| Compound | Space group | Functional | Result |
|---|---|---|---|
| scandium copper silicide ScCu₂Si₂ | I4/mmm, #139 | r²SCAN | nearest neighbours (Si–Si) 2.28 Å; nearest neighbours (Cu–Si) 2.34 Å; nearest neighbours (Sc–Si) 2.92 Å |
| La₆AsSe₃S₂ | C2/m, #12 | r2SCAN+rVV10 | states at the Fermi level 0.50 per eV per atom |
| Sr6Co5O15 | C2 | HSE06 | calculated least direct gap 2.44 eV |
| titanium iridium sulfide Ti₄IrS₈ | C2/m, #12 | r²SCAN | elastic constant (C46) -7.3 GPa |
| Sc₄NiPt₂ intermetallic | R3̄m, #166 | r²SCAN | reflectance (450 nm) 33 %; reflectance (550 nm) 36 %; reflectance (633 nm) 54 %; reflectance (650 nm) 55 % |
| Cd(NO3)(OH)·H2O | Pbca | r2SCAN+rVV10 | hole mass (along a) 2.3 m_e; hole mass (along b) 18 m_e; hole mass (along c) 18 m_e |
| Hf2Ni2Rh4C | I4/mmm | r²SCAN | mean Bader basin volume (Hf) 12.2 Å³; mean Bader basin volume (Ni) 11.9 Å³; mean Bader basin volume (Rh) 16.3 Å³; mean Bader basin volume (C) 7.1 Å³ |
| Ti₂₀Ge₉Sb₃ | Pm, #6 | r²SCAN | volume 16.7 Å³/atom |
| tantalum vanadium sulfide Ta₂VS₆ | Cm, #8 | r2SCAN+rVV10 | nearest neighbours (V–S) 2.42 Å; nearest neighbours (Ta–S) 2.45 Å |
| tritantalum pentanitride | Cmcm, #63 | r²SCAN | elastic constant (C11) 420 GPa; elastic constant (C12) 219 GPa; elastic constant (C13) 178 GPa; elastic constant (C22) 430 GPa; elastic constant (C23) 137 GPa; elastic constant (C33) 423 GPa |
| nickel thorium iodide NiThI | C2/m, #12 | r2SCAN+rVV10 | permittivity at 633 nm (ε1) 8.2; permittivity at 633 nm (ε2) 6.7 |
| Nb₆Rb₃SBr₁₇ | C2/c, #15 | r2SCAN+rVV10 | electrons per atom (filled shells, Rb 4p) 6.0; band centre from the valence band top (filled shells, Rb 4p) -11.46 eV; electrons per atom (filled shells, Nb 4d) 4.0; electrons per atom (filled shells, S 3p) 4.0; band centre from the valence band top (filled shells, S 3p) -6.76 eV; electrons per atom (filled shells, Br 4p) 5.3 |
| ScPd₆Au₅ intermetallic | Immm, #71 | r²SCAN | shear modulus 48.2 GPa; Young's modulus 132 GPa; Poisson ratio 0.37; density 14.2 g/cm³; hydrostatic bulk modulus 163 GPa; universal anisotropy index 1.3 |
| thallium cobalt trichloride | P6₃/mmc, #194 | r2SCAN+U | electron mass (in the ab plane) 28 m_e |
| Ba2In3Ga4Sn | P-4m2 | r²SCAN | states at the Fermi level per eV per atom of its element (Ba 5d) 0.19; states at the Fermi level per eV per atom of its element (In 5s) 0.029; states at the Fermi level per eV per atom of its element (In 5p) 0.21; states at the Fermi level per eV per atom of its element (Ga 4s) 0.055; states at the Fermi level per eV per atom of its element (Ga 4p) 0.26; states at the Fermi level per eV per atom of its element (Sn 5s) 0.086 |
| holmium cadmium germanide Ho₂CdGe₂ | P4/mbm, #127 | r²SCAN | states at the Fermi level per eV per atom of its element (Ho 5d) 0.48; states at the Fermi level per eV per atom of its element (Cd 4d) 0.013; states at the Fermi level per eV per atom of its element (Ge 4s) 0.004; states at the Fermi level per eV per atom of its element (Ge 4p) 0.14 |
| CuPSe | Pnma, #62 | r²SCAN | field gradient Vzz (Cu) 2.05 ×10²¹ V/m²; field gradient's asymmetry (Cu) 0.64; quadrupole coupling size (Cu) 10.9 MHz; highest NQR line (Cu) 5.81 MHz; field gradient Vzz (P) -9.04 ×10²¹ V/m²; field gradient's asymmetry (P) 0.01 |
| Gd2RuPt | P4/mmm | r²SCAN | colour CIELAB (L*) 78; colour CIELAB (a*) -1; colour CIELAB (b*) 7; colour CIELAB (C*) 7 |
| MnNi₆Al intermetallic | P4/mmm, #123 | r²SCAN | field gradient Vzz (Mn) 0.03 ×10²¹ V/m²; field gradient Vzz (Al) -0.12 ×10²¹ V/m²; field gradient's asymmetry (Al) 0.00; quadrupole coupling size (Al) 0.413 MHz; highest NQR line (Al) 0.124 MHz |
| Ba₁₂Au₆Bi intermetallic | Im3̄, #204 | r²SCAN | formation energy -0.65 eV/atom |
| strontium calcium lead bromide Sr₂CaPbBr₈ | P2/m, #10 | r2SCAN shifted to the HSE06 gap+SOC | onset of direct absorption at 1 per μm 3.92 eV; calculated onset above band gap 0.09 eV; onset of direct absorption at 10 per μm 4.04 eV; direct absorption at 589 nm 0.00 per μm; efficiency of an ideal solar cell 0.5 μm thick by direct absorption 0.1 % |
| K5NaO2Cl2 | Amm2 | r2SCAN+rVV10 | electron mass (along b) 0.43 m_e; electron mass (along a) 0.44 m_e; electron mass (along c) 0.45 m_e |
| Cr2Ni5Rh5 | C2/m | r²SCAN | mean Bader charge (Cr) 0.89 e; mean Bader charge (Ni) 0.03 e; mean Bader charge (Rh) -0.38 e |
| BiAgSCl₂ | Cmcm, #63 | r2SCAN+SOC | valence spin splitting 0.00 meV; valence spin splitting coefficient α 0.00 eV Å; conduction spin splitting 0.00 meV; conduction spin splitting coefficient α 0.00 eV Å |